Task: estimate the a collision-limit estimate on PBE0-D3(BJ) result for the gas-phase reaction SnH3(SMe) → SnH3 + SMe (remark: not checked against measurements).
Answer: log10 of an upper bound on the high-pressure rate constant in s⁻¹ at 200 °C -13.1, log10 of an upper bound on the high-pressure rate constant in s⁻¹ at 300 °C -7.7 and log10 of an upper bound on the high-pressure rate constant in s⁻¹ at 400 °C -4.0

Q: What does a collision-limit estimate on ωB97M-V//PBE0-D3(BJ) give for the gas-phase reaction Ca(Me-amd)2 → Ca(Me-amd) + Me-amd (Me-amd: N,N'-dimethylacetamidinato) (remark: not checked against measurements)?
A: The log10 of an upper bound on the high-pressure rate constant in s⁻¹ at 200 °C is -27.1, the log10 of an upper bound on the high-pressure rate constant in s⁻¹ at 300 °C is -18.9 and the log10 of an upper bound on the high-pressure rate constant in s⁻¹ at 400 °C is -13.1.

Task: estimate the a collision-limit estimate on CCSD(T)//PBE0-D3(BJ) result for the gas-phase reaction SiMe3(NEt2) → SiMe2(NEt2) + Me (remark: not checked against measurements).
Answer: log10 of an upper bound on the high-pressure rate constant in s⁻¹ at 200 °C -22.8, log10 of an upper bound on the high-pressure rate constant in s⁻¹ at 300 °C -15.6 and log10 of an upper bound on the high-pressure rate constant in s⁻¹ at 400 °C -10.6

Q: What does a collision-limit estimate on PBE0-D3(BJ) give for the gas-phase reaction Si(NHtBu)(NMe2)3 → Si(NMe2)3 + NHtBu (remark: not checked against measurements)?
A: The log10 of an upper bound on the high-pressure rate constant in s⁻¹ at 200 °C is -24.3, the log10 of an upper bound on the high-pressure rate constant in s⁻¹ at 300 °C is -16.3 and the log10 of an upper bound on the high-pressure rate constant in s⁻¹ at 400 °C is -10.7.

Task: estimate the a collision-limit estimate on CCSD(T)//PBE0-D3(BJ) result for the gas-phase reaction ReCp(CO)2(py) → ReCp(CO)2 + pyridine (py: pyridine) (remark: not checked against measurements).
Answer: log10 of an upper bound on the high-pressure rate constant in s⁻¹ at 200 °C -2.4, log10 of an upper bound on the high-pressure rate constant in s⁻¹ at 300 °C 1.3 and log10 of an upper bound on the high-pressure rate constant in s⁻¹ at 400 °C 3.9

Task: estimate the a collision-limit estimate on CCSD(T)//PBE0-D3(BJ) result for the gas-phase reaction AlMeCl2(NH2Me) → AlMeCl2 + MeNH2 (remark: not checked against measurements).
Answer: log10 of an upper bound on the high-pressure rate constant in s⁻¹ at 200 °C 1.7, log10 of an upper bound on the high-pressure rate constant in s⁻¹ at 300 °C 4.5 and log10 of an upper bound on the high-pressure rate constant in s⁻¹ at 400 °C 6.5

Task: estimate the a collision-limit estimate on ωB97M(2)//PBE0-D3(BJ) result for the gas-phase reaction GaCl2(OtBu) → GaCl2 + OtBu (remark: not checked against measurements).
Answer: log10 of an upper bound on the high-pressure rate constant in s⁻¹ at 200 °C -21.7, log10 of an upper bound on the high-pressure rate constant in s⁻¹ at 300 °C -14.4 and log10 of an upper bound on the high-pressure rate constant in s⁻¹ at 400 °C -9.4

Q: What does a collision-limit estimate on PBE0-D3(BJ) give for the gas-phase reaction SnFCl3 → SnFCl2 + Cl (remark: not checked against measurements)?
A: The log10 of an upper bound on the high-pressure rate constant in s⁻¹ at 200 °C is -20.3, the log10 of an upper bound on the high-pressure rate constant in s⁻¹ at 300 °C is -13.7 and the log10 of an upper bound on the high-pressure rate constant in s⁻¹ at 400 °C is -9.1.